First-principles data

At the r2SCAN shifted to the HSE06 gap level, NaO₇RaScSi₂ [P2₁/m, no. 11] shows a refractive index at 589 nm in a direction 27° from the a axis of 1.72, a refractive index (589 nm, 46° from c) of 1.74 and a n_b(589 nm) of 1.75.